LaSiGeTaO8 [I-4m2], (100) biaxial strain, ε = -1.5% by PBEsol (remark: doubtful) -> electron effective mass 1.99 m0
InGa5P6 [P3m1], applied [1-100]–[11-20] shear of +3.6% by PBEsol (remark: doubtful) -> electron effective mass 0.18 m0
ordered Si0.5Ge0.5 [R3m] by WC -> electron effective mass 0.25 m0
GaAl2N3 [P3m1], +3% uniaxial strain along [0001], other dimensions held by PBEsol -> electron effective mass 0.23 m0